GFN1-xTB (tight binding) gives fcc Cu (shear strain of +3.6% between the [001] and [110] directions) an energy relative to the unstrained cell of 1.819 meV/atom and a shear stress of 1.098 GPa.